LaPdHg [P$\bar{6}$2m]; SCAN+rVV10 (remark: doubtful: it includes the strain energy of another functional's geometry); formation energy -0.85 eV per atom
Ba$_2$CaYTe$_4$ [P2/m], point defect $\mathrm{Ti_{Y}}$, 1 out of 4; r²SCAN+rVV10; density of electronic states g(E) within roughly 0.4 eV on either side of the Fermi level 0.304 states/eV per atom; near-E$_F$ spin polarization 13.09 %; cell spin magnetic moment 2.245 Bohr magnetons; maximum atom-resolved spin moment 2.001 Bohr magnetons
Ba$_2$GeBi$_2$ [C2/m]; HSE06 (remark: doubtful: it includes the strain energy of another functional's geometry); formation energy -0.76 eV per atom
Sr2Ga2Ge [C2/m]; HSE06 (remark: doubtful: it includes the strain energy of another functional's geometry); formation energy -0.52 eV per atom